Simulation summary

Within RPBE//rev-vdW-DF2, the reaction TiBr4* → TiBr3* + Br* on Si-terminated C54-TiSi2(111) precovered with 3.7 N(CH3)2 per nm² (1.36 nm² cell) (remark: the surface itself rearranges; the layer rearranges into a higher form than its reference, and a lower one may exist; the barrier may be far too high, as the top wasn't joined to the reactant; no saddle, as the path falls straight to the products) is found to have an energy of the proposed path's top relative to the gas-phase reactant of 2.75 eV.
the reaction Ir(CH2CHCHCH2)(Cp)* → Ir(CH2CHCHCH2)* + (Cp)* on Ir(100) was studied in RPBE//rev-vdW-DF2 (remark: no saddle was found on the path), where its energy of the proposed path's top relative to the gas-phase reactant equals 0.40 eV.
the elementary step SiBr4* + * → SiBr3* + Br* on Mo(111) was studied in RPBE//rev-vdW-DF2 (remark: it probably has a faster way to split; no saddle, as the path falls straight to the products; a reactant or product has no intact minimum; further bonds break past the saddle), where its energy of the proposed path's top relative to the gas-phase reactant equals 0.09 eV.
Within RPBE//rev-vdW-DF2, the reaction Ru(PhEt)(chd)* → Ru(PhEt)* + chd* on Ru(10-15) precovered with 5.9 CO per nm² (1.69 nm² cell, PhEt: ethylbenzene, chd: 1,3-cyclohexadiene) (remark: the barrier may be far too high, as the path may not begin at the reactant's lowest pose; the barrier may be far too high, as the top wasn't joined to the reactant; no saddle, as the path falls straight to the products) is found to have an energy of the proposed path's top relative to the gas-phase reactant of 0.96 eV.
Within optB88-vdW//rev-vdW-DF2, Si2H6(ads) → SiH3SiH2(ads) + H(ads) on Si-terminated NbSi2(10-12), CH3O-precovered at 7.8 nm⁻² (1.53 nm² of surface per periodic cell) (remark: the same calculation in rev-vdW-DF2 missed its lab check on clean surfaces' barriers; the surface itself rearranges; the barrier may be far too high, as the top wasn't joined to the reactant; no saddle, as the path falls straight to the products) is found to have an energy of the proposed path's top relative to the gas-phase reactant of 0.91 eV.
Within rev-vdW-DF2, SiH3N(CH3)2* → N(CH3)2* + SiH3* on the (111) face of NiSi, Ni/Si-terminated, with 1.9 acac nm⁻² preadsorbed (1.54 nm² cell, acac: acetylacetonate) (remark: this method missed its lab check on clean surfaces' barriers; no saddle, and the path may rise further) is found to have an energy of the proposed path's top relative to the gas-phase reactant of 0.07 eV.